## monoclinic Hg3SeTe2 [Cm], Cm configuration
PET-MAD-S 1.6+D3(BJ) (machine-learned potential) results
total-energy difference E − E(ordered Cc): 3.784 meV/atom